Simulation summary

According to DFT (r2SCAN), a-(PbO)0.318(Bi2O3)0.136(TiO2)0.148(TeO2)0.398 (remark: a learned potential made the glass) has a static dielectric constant of 26.100.